1. diamond cubic silicon (Fd-3m, No. 227), Ti substitutional, charge -1, spin 1/2, about D2d symmetry, nucleus: Si with 4 Si at 2.34 to 2.36 Å, 5.98 Å from the atom with the most spin, mean of 8 alike: DD-PBE0 on HSE06 geometries (remark: sensitive to the k-mesh) integrated spin magnetization in the atom's Voronoi volume 0.004 electrons
2. alpha-quartz SiO2 (P3221), Sn on Si's site, charge -1, spin 1/2, about C1 symmetry, nucleus: Si with 4 O at 1.57 to 1.63 Å, 3.37 Å from the atom with the most spin: DD-PBE0 on HSE06 geometries (remark: a lower, rearranged state exists) integrated spin magnetization in the atom's Voronoi volume 0.003 electrons
3. 4H-silicon carbide, vacancy–H defect pair (V_{Si}–H_{i}), 4H polytype, charge 0, spin 3/2, on the hexagonal site of Si, about C3v symmetry, nucleus: Si with 4 C at 1.85 to 1.89 Å, 1.85 Å from the atom with the most spin, mean of 3 alike: r²SCAN on HSE06 geometries (remark: a state with opposed spins is lower; not HSE06's ground state) integrated spin magnetization in the atom's Voronoi volume 0.005 electrons
4. zincblende SiGe, Fe interstitial defect, an ordered alloy, charge +1, spin 3/2, about C3v symmetry, nucleus: Si with 4 Ge at 2.40 Å, 4.65 Å from the atom with the most spin, mean of 3 alike: PBEsol on HSE06 geometries integrated spin magnetization in the atom's Voronoi volume 0.009 electrons